Task: estimate the r2SCAN+rVV10 result for As₃₆S₁₉Sb₂₈Se₁₇ glass (remark: a learned potential made the glass).
Answer: volumetric mass density 4.778 g/cm^3, Young's modulus (Y) 23.3 GPa, mean coordination number (MCN) 2.69, average distance between bonded atoms 2.549 Å and E_form -0.0429 eV atom⁻¹